DFT results

At the PBEsol level, Zr4Cr (R-3m, rhombohedral) shows a bulk elastic modulus of 110 GPa. According to PET-OMAD-S (machine-learned potential), ordered Sr0.5Ca0.5S3 (P-4, tetragonal) has a bulk elastic modulus of 48 GPa. At the PBEsol level, Ga4Se5S (Cm) shows a bulk elastic modulus of 22 GPa. According to HSEsol, LaScPt2Zn (I-4m2, tetragonal) has a bulk elastic modulus of 113 GPa.